Task: estimate the r2SCAN meta-GGA result for Eu<sub>2</sub>TmTaO<sub>6</sub> (C2/m).
Answer: total magnetization excluding the 4f moments of thulium 14 μB per formula unit and magnetic polarization J without the 4f moments of thulium 1.19 T

Q: What does HSE06 hybrid DFT give for Cs<sub>2</sub>SbI<sub>5</sub> (I4mm)?
A: The calculated bandgap is 2.63 eV.